Simulation summary

free-standing (010) slab of antipolar orthorhombic (Pbca) ZrO2 with 6 cation layers, indexed on a 10.1 × 5.3 × 5.1 Å cell, with 2 H2O taken up on each face per 51 Å² cell
functional: r²SCAN+rVV10
remark: not checked against measurements; the bare film is only metastable; sensitive to the arrangement of H
change in ionisation energy from the bare film (from the bulk band edge, mean of both faces): -1.71 eV